barium stannate (Pm-3m), cleavage fracture on (100) planes, cubic perovskite structure, cut between atomic planes 2.07 Å apart, with Ba and O outermost on one side and Sn and O on the other by PBEsol on rescaled r2SCAN geometries (remark: not checked against measurements) => maximum traction under rigid separation (estimated at the r2SCAN peak-traction opening) 18.0 GPa
silicon carbide (P63mc), cleavage fracture on (10-14) planes, 4H polytype, cut between atomic planes 0.16 Å apart, with Si outermost on one side and C on the other by PBEsol on rescaled r2SCAN geometries (remark: not checked against measurements; may be of another magnetic state) => maximum traction under rigid separation (estimated at the r2SCAN peak-traction opening) 71.3 GPa
aluminum arsenide (F-43m), cleavage fracture on (111) planes, cut between atomic planes 2.46 Å apart, with Al outermost on one side and As on the other by r²SCAN (remark: not checked against measurements) => maximum traction under rigid separation 18.6 GPa, opening δ at σ_max 0.65 angstrom
aluminum nitride (P63mc), cleavage fracture on (10-14) planes, wurtzite structure, cut between atomic planes 0.38 Å apart, with Al outermost on both sides by r²SCAN (remark: not checked against measurements) => maximum traction under rigid separation 53.1 GPa, opening δ at σ_max 0.6 angstrom